## ZrSi₅N₈ (I-4)
GFN1-xTB (tight binding) results
average electron effective mass: 4.14 m0